DFT results

When the α-quartz SiO2(0001) surface bearing 9.7 F/nm², after uptake of 2.8 HF/nm² (1.44 nm² cell) is calculated with r2SCAN+rVV10 (remark: a rebuilt layer, which a real surface needn't reach), the mean Bader charge before the modification (surface Si bonded to 1 F of the added atoms) is 3.37 e, the mean Bader charge after the modification (surface Si bonded to 1 F of the added atoms) is 3.38 e, the mean length of the intact back bonds to O before the modification (surface Si bonded to 1 F of the added atoms) is 1.612 Å and the mean length of the intact back bonds to O after the modification (surface Si bonded to 1 F of the added atoms) is 1.605 Å. We ran DD-PBE0 on HSE06 geometries on a substitutional Y impurity at the Hf site in orthorhombic HfO2 (Pca21) (charge +1, spin 1, about C1 symmetry, nucleus: Y with 7 O at 2.14 to 2.41 Å, part of the defect, 4.63 Å from the atom with the most spin) (remark: a lower, rearranged state exists; the defect's images may have set the spin's place; the electron may be partly the host's own; the isotropic part lacks core polarization) and found that its isotropic ⁸⁹Y hyperfine coupling a is -1.03 MHz and its axial ⁸⁹Y hyperfine coupling b (A∥ = a + 2b) is -0.66 MHz. We ran r2SCAN+rVV10//rev-vdW-DF2 on the reaction RhCp(CO)2* → RhCp(CO)* + CO* on Rh(211) (remark: the same calculation in rev-vdW-DF2 missed its lab check; the path may not begin at the reactant's pose; it probably has a faster way to split; the slab's lower magnetic state isn't used) and found that its energy of the transition state relative to the gas-phase reactant is -5.20 eV. We ran r²SCAN on the N–vacancy pair in Ge (in its lowest form at each charge) (remark: the spin is unsure) and found that its lowest principal value of the elastic dipole (positive if it expands the crystal) (charge -1, Fermi level at the valence band top) is -21.3 eV, its middle principal value of the elastic dipole (positive if it expands the crystal) (charge -1, Fermi level at the valence band top) is -21.3 eV and its highest principal value of the elastic dipole (positive if it expands the crystal) (charge -1, Fermi level at the valence band top) is -2.1 eV. We ran HSE on a substitutional As impurity at the O site in baddeleyite (O2Zr) (on the O site with 3 Zr neighbours at a mean 2.09 Å, net spin 0 μB at charge +5 and 1 μB at charge +4, in a metastable form at charge +4) (remark: it has rearranged away from the named sites; one charge is never the lowest (negative U)) and found that its mass-weighted displacement ΔQ between the charge states (+5/+4) is 2.56 amu^½ Å and its largest displacement of an atom between the charge states (+5/+4) is 0.17 Å. When a C atom (in a molecule with no bond to the surface; bonded to H, 2 C and Ru; C-C 1.43 to 1.51 Å, C-Ru 2.24 Å; one of 2 alike) of intact adsorbed tricarbonyl(1,3-cyclohexadiene)ruthenium on amorphous Al2O3 bearing 7.2 OH groups per square nanometer (coverage 0.90 per nm²) is calculated with PBEsol ΔSCF on r2SCAN+rVV10 geometries (remark: not checked against measurements; one small patch, and a learned potential made the glass; the surface is metastable, as it has a lower form), the core-level C 1s binding-energy shift (relative to C bonded to H, 2 C and Ru in gaseous Ru(chd)(CO)3, C-C 1.43 to 1.51 Å, C-Ru 2.22 Å) is -0.32 eV. We ran HSE on a complex of a substitutional N impurity at the O site and a substitutional Na impurity at the Mg site in MgO (in its lowest form at each charge) (remark: not checked against measurements) and found that its relaxation volume (charge 0) is 8.3 Å³. We ran ωB97X-D3(BJ) on the gas-phase abstraction SiH(CH3)3 + CH3 → SiH(CH2)(CH3)2 + CH4 and found that its C-H distance (new bond in the second product) is 1.10 Å, its C-H Mayer bond order (new bond in the second product) is 1.00 and its Hirshfeld charge on the C in the second product is -0.17 e. When the Ge atom at the [1-210]-axis symmetric tilt grain boundary on the (10-13) plane of hcp Ru (one solute atom per 0.67 nm²) is calculated with r²SCAN (remark: only its sign was checked against measurements; the host has moments that may be an artifact), the Rice-Wang change in the work of separation per solute atom (negative if embrittling) (solute left where the cleavage finds it) is -1.42 eV and the change in the work of separation per area (solute left where the cleavage finds it) is -0.34 J/m². We ran r2SCAN+rVV10 on the reaction AsCl3(g) → AsCl2* + Cl* (dissociative adsorption) at neighbouring atoms of two dimers in one row (bare Si and bare Si) on H/Si(001)-(2×1), H-covered everywhere but the reaction site (2.36 nm² cell) and found that its zero-point correction to the adsorption energy before reaction is 0.01 eV and its zero-point correction to the reaction energy (from the separated reactants to the product) is 0.04 eV. We ran rev-vdW-DF2 on interstitial oxygen just below the platinum (111) surface (the most weakly bound atom of an adsorbed layer of 4.2 O atoms/nm² (2 per cell), with the others left on the surface, most stable site 2.15 to 4.3 Å deep) and found that its largest displacement of a host atom (in the cell, from all its O atoms together) is 0.55 Å and its strain energy of the host lattice (in the cell, from all its O atoms together) is 1.99 eV. When the splitting of surface-bound H2O2 into 2 surface-bound OH fragments on the (110) face of molybdenum already carrying 12.5 CO per square nanometer (1.12 nm² cell) is calculated with rev-vdW-DF2 (remark: not checked against measurements), the reaction energy (each species adsorbed separately) is -4.84 eV.